Computed values

Task: estimate the mBJ result for In2Te2S in Imm2, No. 44.
Answer: calculated offset of the smallest direct gap above Eg from the modified Becke–Johnson (mBJ) potential 0.00 eV

Q: What does r2SCAN meta-GGA give for the (3-2-12) surface of Zr6AlO in R-3 (remark: on (3−2−12), next to Zr)?
A: The r2SCAN H2* dissociation barrier is 0.10 eV and the transition-state (TS) energy for H2 splitting at the r2SCAN level is -0.36 eV.